Calculated properties

- diamond-cubic Ge, Cd(Ge), at the measured lattice, charge -1, spin 1/2, about Cs symmetry: HSE06 (remark: probably depends on the cell's size; sensitive to the k-mesh) spin population summed over all Cd atoms 0.09 electrons, spin population summed over all Ge atoms 0.92 electrons